Calculations on Ba6PdN (space group R-3) with SCAN+rVV10 yield a mean density of states in a window of roughly ±0.4 eV centred on E_F of 0.927 states/eV per atom.

Calculations on Sc3SiTe2 (space group C2/m) with r²SCAN yield a mean density of states in a window of roughly ±0.4 eV centred on E_F of 0.406 states/eV per atom.

With r2SCAN+SOC, we obtain for a neutral Zr vacancy in YZr2Ga9 (space group P4/mmm) (24-atom cell) (remark: doubtful) a mean density of states in a window of roughly ±0.4 eV centred on E_F of 0.350 states/eV per atom.

Calculations on Pd2NiTe4 (space group C2/m) with r²SCAN yield a mean density of states in a window of roughly ±0.4 eV centred on E_F of 0.554 states/eV per atom.

With GGA-PBEsol, we obtain for MnIrCoPb (space group Imm2) a mean density of states in a window of roughly ±0.4 eV centred on E_F of 0.402 states/eV per atom, a spin polarization P close to the Fermi level of 39.10 %, a Hill shear modulus of 48.39 GPa, a Hill-averaged Young's modulus of 133.6 GPa, a largest local magnetic moment (spin contribution) of 3.516 μ_B and a Poisson's ratio ν_H in the Hill approximation of 0.380.

Calculations on Mg2Pd5Ag2Au3 (space group C2/m) with GGA-PBEsol yield a mean density of states in a window of roughly ±0.4 eV centred on E_F of 0.384 states/eV per atom and an alloy formation enthalpy from the C2/m parent compounds Mg2Pd5Au5 and Mg2Pd5Ag5 of -12.61 meV/atom.

Calculations on an I substitutional on Te (site 2 of 3) in Pt4S2Se3Te3 (space group Pm) (16.7% I) with r2SCAN+D3(BJ) yield a mean density of states in a window of roughly ±0.4 eV centred on E_F of 0.305 states/eV per atom.

With HSE06, we obtain for W5Mo7 (space group C2/m) a mean density of states in a window of roughly ±0.4 eV centred on E_F of 0.406 states/eV per atom.

Calculations on the neutral Sn vacancy in Ba3Au9Sn2 (space group C2/m) (28-atom cell) with HSE06 yield a mean density of states in a window of roughly ±0.4 eV centred on E_F of 0.320 states/eV per atom.

Calculations on a Te substitutional on I (3-fold site) in Rb2NbBr2I4 (space group C2/m) (1 in 16) with r2SCAN+SOC yield a mean density of states in a window of roughly ±0.4 eV centred on E_F of 0.615 states/eV per atom.

Calculations on a Sb substitutional on Si (4-fold site) in Sr2Pd4CuSi3 (space group P-4m2) (1 in 12) with HSE06 yield a mean density of states in a window of roughly ±0.4 eV centred on E_F of 0.407 states/eV per atom.

Calculations on a Cd substitutional on Pd (site 3 of 3) in YPd6Cu6 (space group C2/m) (1 in 12) with HSE06 yield a mean density of states in a window of roughly ±0.4 eV centred on E_F of 0.258 states/eV per atom.

With r²SCAN, we obtain for Co3Pt2Ni3 (space group P-4m2) a mean density of states in a window of roughly ±0.4 eV centred on E_F of 0.809 states/eV per atom, a spin polarization P close to the Fermi level of -66.85 % and a largest local magnetic moment (spin contribution) of 2.142 μ_B.

Calculations on C substituting for N in Zr3InN (space group Cmcm) (1 in 6) with r²SCAN yield a mean density of states in a window of roughly ±0.4 eV centred on E_F of 0.545 states/eV per atom.

With SOGGA11, we obtain for Y2RuAgC (space group P4/mmm) a mean density of states in a window of roughly ±0.4 eV centred on E_F of 0.458 states/eV per atom.

With OFR2, we obtain for a neutral Pb-on-Fe antisite in Ba3Fe2PbO9 (space group P-3m1) (30-atom cell) a mean density of states in a window of roughly ±0.4 eV centred on E_F of 0.166 states/eV per atom, a spin polarization P close to the Fermi level of -18.26 %, a total magnetization of the cell of 11.69 μ_B and a largest local magnetic moment (spin contribution) of 3.238 μ_B.

Calculations on VCo2B4 (space group Immm) with HSE06 yield a mean density of states in a window of roughly ±0.4 eV centred on E_F of 0.205 states/eV per atom.

With r²SCAN, we obtain for TiNb5C2As2 (space group Amm2) a mean density of states in a window of roughly ±0.4 eV centred on E_F of 0.481 states/eV per atom and an alloy formation enthalpy from the Cmcm parent compounds Nb3CAs and Ti3CAs of -27.45 meV/atom.

With GGA-PBEsol, we obtain for a Se substitutional on N (site 4 of 4) in ordered Hf0.125Zr0.875N (space group C2/m) (1 in 24) a mean density of states in a window of roughly ±0.4 eV centred on E_F of 0.335 states/eV per atom.

Calculations on Au2CuSn3 (space group P21/m) with HSE06 yield a mean density of states in a window of roughly ±0.4 eV centred on E_F of 0.308 states/eV per atom.

With rVV10, we obtain for an As substitutional on S (next to 3 W) in TaWS2Se2 (space group R3m) (5.56% As) (remark: doubtful: the cells may differ in a second way, such as a distortion that only some of them made, so their differences needn't come from the stated change) a mean density of states in a window of roughly ±0.4 eV centred on E_F of 0.434 states/eV per atom.

Calculations on Hf3Cu6Ga5 (space group C2/m) with HSE06 yield a mean density of states in a window of roughly ±0.4 eV centred on E_F of 0.308 states/eV per atom.

With HSE06, we obtain for a Pb substitutional on Zr (site 2 of 2) in Zr3SiO (space group Cmcm) (5.56% Pb) a mean density of states in a window of roughly ±0.4 eV centred on E_F of 0.341 states/eV per atom.

With N12, we obtain for neutral interstitial N in Co2Sb3 (space group R-3c) (30-atom cell) (remark: doubtful: the average over energy may be far from the value at the Fermi level itself, and can even change the other way) a mean density of states in a window of roughly ±0.4 eV centred on E_F of 0.657 states/eV per atom.